## trigonal LiLuSTe(11-20) surface (space group P3m1), 6.1 Å film
LDA results
valence band maximum below the vacuum level: 5.21 eV